Simulation summary

WC gives Zr6AuSn in Pm-3 a DOS within ~0.2 eV of E$_{F}$ of 0.592 states/eV per atom.